Simulation summary

Task: estimate the r2SCAN+rVV10 result for R-stacked bilayer WS2 sliding from the AbA BcB to the AbA CaC configuration (at 2 GPa vertical pressure, sites listed from the bottom up, capitals for anions) (remark: this method missed its lab check).
Answer: width of a shear domain wall in the Frenkel–Kontorova model 3.39 nm

Task: estimate the DFT (LDA) result for a bilayer of α-In2Se3 (fourfold side up) on α-In2Se3 (fourfold side down) sliding from AbBcA BaCcB to AbBcA CbAaC stacking (under a vertical pressure of 1 GPa, sites lettered from the bottom, anions in capitals) (remark: the same calculation in r2SCAN+rVV10 missed its lab check; a layer's own planes slip at some shifts, so it may keep its form only by symmetry).
Answer: width of a shear domain wall in the Frenkel–Kontorova model 2.50 nm

Task: estimate the optB86b-vdW result for a parallel bilayer of WSe2 sliding from AbA BcB to AbA CaC stacking (at +4% biaxial strain, sites lettered from the bottom, anions in capitals) (remark: the same calculation in r2SCAN+rVV10 missed its lab check; sensitive to the choice of valence shells).
Answer: width of a shear domain wall in the Frenkel–Kontorova model 3.53 nm

Task: estimate the optB86b-vdW result for an antiparallel-stacked HfSe2 bilayer (interlayer sliding, AbC AcB → AbC BaC) (strain: -4% biaxial, stacking order: bottom → top, anions: uppercase) (remark: the same calculation in r2SCAN+rVV10 missed its lab check; rough, as the gap is nearly or fully closed; sensitive to the choice of valence shells).
Answer: width of a shear domain wall in the Frenkel–Kontorova model 4.45 nm

Q: What does optB86b-vdW give for an antiparallel bilayer of PtSe2 sliding from AbC AcB to AbC BaC stacking (under a vertical pressure of 2 GPa, sites lettered from the bottom, anions in capitals) (remark: the same calculation in r2SCAN+rVV10 missed its lab check; sensitive to the choice of valence shells)?
A: The width of a shear domain wall in the Frenkel–Kontorova model is 2.10 nm.

Q: What does optB86b-vdW give for a parallel bilayer of MoS2 sliding from AbA BcB to AbA CaC stacking (under a vertical pressure of 1 GPa, sites lettered from the bottom, anions in capitals) (remark: the same calculation in r2SCAN+rVV10 missed its lab check; sensitive to the choice of valence shells)?
A: The width of a shear domain wall in the Frenkel–Kontorova model is 3.33 nm.

Q: What does rev-vdW-DF2 give for parallel-stacked bilayer BN sliding from the Ab Bc to the Ab Ca configuration (strain: -1% biaxial, stacking order: bottom → top, anions: uppercase) (remark: the same calculation in r2SCAN+rVV10 missed its lab check; sensitive to the choice of valence shells)?
A: The width of a shear domain wall in the Frenkel–Kontorova model is 7.07 nm.

Task: estimate the DFT (LDA) result for an antiparallel-stacked PtS2 bilayer (interlayer sliding, AbC AcB → AbC BaC) (at 4 GPa vertical pressure, sites listed from the bottom up, capitals for anions) (remark: the same calculation in r2SCAN+rVV10 missed its lab check).
Answer: width of a shear domain wall in the Frenkel–Kontorova model 1.91 nm

Q: What does DFT (LDA) give for an antiparallel-stacked ZrSe2 bilayer (interlayer sliding, AbC AcB → AbC BaC) (anion positions in capital letters, lowest atomic plane first) (remark: the same calculation in r2SCAN+rVV10 missed its lab check; rough, as the gap is nearly or fully closed)?
A: The width of a shear domain wall in the Frenkel–Kontorova model is 4.50 nm.